First-principles data

[WC] pyrite-type palladium diarsenide: density of states within about 0.4 eV of the Fermi level = 0.271 states/eV per atom
[PBE+D3(BJ)] Mo4S6SeTe (No. 156) (remark: doubtful: the gap is so narrow that the bands may be inverted): hole mass (harmonic mean over directions) = 1.082 m_e
[DFT (PBEsol)] C2SiSn (No. 156), -3% uniaxial strain along [1-100]: lattice constant a = 3.254 Å, lattice constant c = 16.46 Å, density = 5.531 g/cm³, mean distance to the nearest neighbour = 1.952 Å, shortest distance from Sn to its first shell of neighbours = 2.081 Å, longest distance from Sn to its first shell of neighbours = 2.196 Å
[PET-OMAD-S (machine-learned potential)] CdS4TeZn4 (No. 160), -2% biaxial strain in the (0001) plane: volume = 21.4 Å³/atom